r2SCAN+rVV10 gives CuAgAsP$_{3}$ (space group P2$_{1}$) a volume of 18.1 Å³/atom.

the Boltzmann equation for a metal (on r2SCAN's electron-phonon coupling, with PBEsol's spin-orbit correction) predicts that HfTiN (space group Cmmm) (spin-orbit: if heavy) has a phonon-limited resistivity at 300 K in r2SCAN, with any correction for spin-orbit coupling of 31.57 μΩ cm, a phonon-limited resistivity at 300 K along the best direction in r2SCAN, with any correction for spin-orbit coupling of 17.22 μΩ cm, a ratio of the highest to the lowest resistivity by direction in r2SCAN, with any correction for spin-orbit coupling of 3.18, a mean free path of electrons at 300 K in r2SCAN, with any correction for spin-orbit coupling of 5.1 nm, a Drude lifetime of the electrons at 300 K of 11.2 fs and a resistivity at 300 K of a square wire 8 nm wide in r2SCAN, with any correction for spin-orbit coupling of 22.8 μΩ cm.

Boltzmann equation in r2SCAN, with P's mass set to 74.9 gives Li$_{3}$Be$_{3}$As$_{2}$P (space group P4/nmm) (temperature: 300, mass of: P, mass: 74.9) a mean lattice thermal conductivity at 300 K by the Boltzmann equation in r2SCAN, with one element's mass changed of 7.76 W/(m K), a lattice thermal conductivity in its best direction at 300 K by the Boltzmann equation in r2SCAN, with one element's mass changed of 9.67 W/(m K), a lattice thermal conductivity in its worst direction at 300 K by the Boltzmann equation in r2SCAN, with one element's mass changed of 3.94 W/(m K), a ratio of the best direction's lattice thermal conductivity to the worst's at 300 K by the Boltzmann equation in r2SCAN, with one element's mass changed of 2.45, a mean lattice thermal conductivity with one isotope of each element at 300 K by the Boltzmann equation in r2SCAN, with one element's mass changed of 7.79 W/(m K) and a mean width of the phonons, as a share of their frequency, at 300 K by the Boltzmann equation in r2SCAN, with one element's mass changed of 3.10 %.

r²SCAN predicts that AcZrNbO$_{6}$ (space group P$\bar{3}$1c) has a bulk modulus of 132 GPa.

r²SCAN gives Na3Li3Fe2F12 (space group Ia-3d) a share of the positive part of the expansion at 300 K that modes with a negative Grüneisen parameter cancel, by r2SCAN of 0.00 %.

r2SCAN+rVV10 gives the (103) surface of Ti2GeO6 (space group I41/amd) an ionization energy of 7.67 eV.

r²SCAN predicts that a (1 0 0) slab of hauerite (MnS$_{2}$) has an ionization energy of 5.20 eV.

r2SCAN+rVV10 predicts that CrVO$_{2}$(OH)$_{2}$ (space group Pm) has a shear modulus of 43 GPa and a Young's modulus of 116 GPa.